Computed values

[r²SCAN shifted to the HSE06 gap] GaInZn3O6 (Cm, no. 8): refractive index extrapolated to infinite wavelength = 1.92, high-frequency dielectric constant ε_∞ = 3.70, refractive index n (λ = 589 nm) = 1.98, optical birefringence (λ → ∞) = 0.009, double refraction for 589 nm light = 0.005, threshold energy for direct absorption of 1 per micrometer = 2.86 eV
[r²SCAN shifted to the HSE06 gap] ZnLi2GeS4 (Pna21, no. 33): refractive index extrapolated to infinite wavelength = 2.15, high-frequency dielectric constant ε_∞ = 4.63, refractive index n (λ = 589 nm) = 2.23, optical birefringence (λ → ∞) = 0.019, double refraction for 589 nm light = 0.027, V_d = 21